Simulation summary

PBE run on Ba3HfTi2O9 (Pmm2, No. 25), -1.6% axial strain in the [010] direction finished: theoretical smallest direct gap = 2.616 eV